First-principles data

Crystal, Symmetry, System, Method, Remark, Result
SnSi₂Ge₃, I4̄m2, applied [100]–[001] shear of +2.4%, MACE-MPA-0 (machine-learned potential), -, strain energy per atom 1.450 meV per atom; stress in shear 0.812 GPa
WO₃, P1, under biaxial strain of -1.5% in the (001) plane, MACE-MPA-0 (machine-learned potential), doubtful, "strain energy per atom 3.727 meV per atom; average in-plane normal stress (+ tensile, − compressive) -2.458 GPa"